First-principles data

Formula & Symmetry & Method & Calculated E$_{gap}$ [eV] \\
\hline
ZnInF$_{4}$ & P1 & HSE06 hybrid DFT & 3.70 \\